First-principles data

Task: estimate the HSE03 result for Ni<sub>2</sub>Ga<sub>2</sub>Sn in P-3m1 (-1.5% isotropic strain within the (0001) plane) (remark: without LO-TO splitting).
Answer: top zone-centre optical mode 252 cm^-1

Q: What does PBEsol+D3 give for BaMg<sub>2</sub>O<sub>3</sub> in Immm (pressure: 2 GPa)?
A: The theoretical minimum direct band gap is 3.351 eV.

Task: estimate the MACE-MPA-0 (machine-learned potential) result for Pb<sub>2</sub>Sn<sub>2</sub>SeTe<sub>3</sub> in R-3m.
Answer: lowest Γ-point phonon frequency excluding acoustic modes (imaginary reported as negative) 24.62 cm^-1

Q: What does BEEF-vdW give for Hf<sub>2</sub>TaC<sub>3</sub> in I4/mmm?
A: The heat of formation is -0.91 eV/atom.

Task: estimate the r2SCAN meta-GGA result for Rb<sub>2</sub>TeCl<sub>4</sub>I<sub>2</sub> in I4/m.
Answer: unit-cell parameter a 7.742 Å, length of lattice vector c 10.97 Å, ρ<sub>calc</sub> 3.507 g/cc and average nearest-neighbor distance 2.841 Å

Q: What does HSE06 hybrid DFT give for Na<sub>3</sub>ClF<sub>2</sub> in P-3m1?
A: The ρ<sub>calc</sub> is 2.531 g/cc, the average nearest-neighbor distance is 2.454 Å, the unit-cell parameter a is 3.531 Å, the length of lattice vector c is 8.655 Å and the mean distance between the chlorine site and the 6 closest atoms is 2.700 Å.

Task: estimate the HISS+SOC result for Zr2CO in R-3m (+0.5% uniaxial strain along [0001]).
Answer: density of states within about 0.2 eV of the Fermi energy 0.213 states/eV per atom, average band velocity magnitude at E<sub>F</sub> 7.749 10⁵ m/s, strain energy 0.320 meV/atom and σ (uniaxial, tension positive) 1.633 GPa

Q: What does WC give for Al2ScZn in F-43m (remark: doubtful)?
A: The average band velocity magnitude at E<sub>F</sub> is 5.994 10⁵ m/s.

Q: What does r2SCAN-L give for Rh<sub>2</sub>CuIn<sub>3</sub> in Cmmm?
A: The density of states within about 0.2 eV of the Fermi energy is 0.448 states/eV per atom.

Q: What does GGA-PBEsol give for CaRu<sub>2</sub>GeAs in I4mm (-0.5% isotropic strain within the (100) plane)?
A: The V/N is 17.5 Å³/atom.

Task: estimate the PET-MAD-S 1.6 (machine-learned potential) result for HfVWSi<sub>6</sub> in Fmm2.
Answer: heat of formation -0.29 eV/atom

Q: What does rVV10 give for HgCN<sub>2</sub> in P2<sub>1</sub>/c (+2.4% uniaxial deformation along [001]) (remark: without LO-TO splitting)?
A: The top zone-centre optical mode is 2023 cm^-1.